1. the aqueous cleavage of the Ge-Ge bond of GeH2(GeH3)-GeH3 (a cluster model of germanium) by OH⁻, 6 further explicit waters, etchant at 1 mol/L, direct path with no adduct: ωB97M-V/SMD//B3LYP-D4 (remark: this method missed its lab check; ωB97M-V's barriers for Ge and SiGe are far above those from measured etch rates) gas-phase electronic part of the Gibbs energy barrier at 25 °C 12.8 kJ/mol, continuum solvation part of the Gibbs energy barrier at 25 °C 50.9 kJ/mol, zero-point part of the Gibbs energy barrier at 25 °C -5.5 kJ/mol, thermal enthalpy part of the Gibbs energy barrier at 25 °C 1.4 kJ/mol, entropic (-TΔS) part of the Gibbs energy barrier at 25 °C 49.0 kJ/mol
2. Ge(GeH3)(SiH3)2-H + OH⁻ (aqueous Ge-H cleavage, SiGe cluster model), 1 M etchant, +3 explicit H2O, direct reaction, no adduct formed: ωB97M-V/SMD//B3LYP-D4 (remark: this method missed its lab check; ωB97M-V's barriers for Ge and SiGe are far above those from measured etch rates) gas-phase electronic part of the Gibbs energy barrier at 25 °C 53.0 kJ/mol, continuum solvation part of the Gibbs energy barrier at 25 °C 31.9 kJ/mol, zero-point part of the Gibbs energy barrier at 25 °C -4.5 kJ/mol, thermal enthalpy part of the Gibbs energy barrier at 25 °C 1.1 kJ/mol, entropic (-TΔS) part of the Gibbs energy barrier at 25 °C 52.6 kJ/mol
3. aq. H2O2 oxidation of Ga(OH)2(H2O)-AsH2 (Ga-As bond, GaAs cluster model), microsolvated with 1 extra H2O, 1 mol·L⁻¹ etchant, oxidation in several steps: ωB97M-V/SMD//B3LYP-D4 (remark: this method missed its lab check; B3LYP-D4 and ωB97M-V disagree, so the saddle may be misplaced; probably too high, as this functional overestimates saddles with a long O-O bond; the metal has fewer neighbors than in many solids, so may react far more easily than its film; the metal may hold too few waters; ωB97M-V's barriers on metals are below measured ones) gas-phase electronic part of the Gibbs energy barrier at 25 °C -0.8 kJ/mol, continuum solvation part of the Gibbs energy barrier at 25 °C 65.5 kJ/mol, zero-point part of the Gibbs energy barrier at 25 °C -2.9 kJ/mol, thermal enthalpy part of the Gibbs energy barrier at 25 °C -4.0 kJ/mol, entropic (-TΔS) part of the Gibbs energy barrier at 25 °C 58.1 kJ/mol
4. Si–N bond-breaking reaction of Si(NH2)2(OH)-NH2 (a cluster representing silicon nitride) with HF and H3PO4 in water, associative mechanism, 3 additional explicit waters, preformed etchant complex at 1 mol/L: ωB97M-V/SMD//B3LYP-D4 (remark: this method missed its lab check; ωB97M-V's Si-N barriers are far below those from measured etch rates) gas-phase electronic part of the Gibbs energy barrier at 25 °C 126.0 kJ/mol, continuum solvation part of the Gibbs energy barrier at 25 °C -78.3 kJ/mol, zero-point part of the Gibbs energy barrier at 25 °C -3.5 kJ/mol, thermal enthalpy part of the Gibbs energy barrier at 25 °C 1.1 kJ/mol, entropic (-TΔS) part of the Gibbs energy barrier at 25 °C -2.4 kJ/mol
5. reaction Si(SiH3)(OH)2-SiH3 + H2O (Si-Si cleavage, aqueous, Si cluster model), microsolvated with 1 extra H2O, in neat H2O, associative (via adduct): ωB97M-V/SMD//B3LYP-D4 (remark: this method missed its lab check) gas-phase electronic part of the Gibbs energy barrier at 25 °C 58.6 kJ/mol, continuum solvation part of the Gibbs energy barrier at 25 °C 8.7 kJ/mol, zero-point part of the Gibbs energy barrier at 25 °C 2.0 kJ/mol, thermal enthalpy part of the Gibbs energy barrier at 25 °C -5.9 kJ/mol, entropic (-TΔS) part of the Gibbs energy barrier at 25 °C 48.2 kJ/mol